With r2SCAN on HSE06 geometries, we obtain for a missing N atom neighboring Sc incorporated on the Al sublattice in 2H-AlN (charge +2, spin 1/2, about Cs symmetry, nucleus: N with 4 Al at 1.82 to 1.91 Å, 4.71 Å from the atom with the most spin, mean of 2 alike) (remark: in a test radical the isotropic part was over 25% off the all-electron value) a ¹⁴N isotropic hyperfine coupling constant of 4.65 MHz and a ¹⁴N anisotropic hyperfine constant b (A∥ = a + 2b) of 1.44 MHz.

With hybrid DFT (HSE06), we obtain for Si incorporated on the B sublattice neighboring Mg incorporated on the B sublattice in zincblende BN (charge +1, spin 1/2, about Cs symmetry, nucleus: N with 3 B at 1.53 to 1.54 Å and 1 Mg at 1.84 Å, with the most spin) a ¹⁴N isotropic hyperfine coupling constant of 28.8 MHz, a ¹⁴N anisotropic hyperfine constant b (A∥ = a + 2b) of 27.2 MHz, a ¹⁴N quadrupole coupling constant e²qQ/h of 1.40 MHz, a η_Q of 0.04, a ∫(ρ↑ − ρ↓) dV over the atom's Voronoi cell of 0.478 electrons and a s-orbital spin population in the atom's PAW sphere of 0.017 electrons.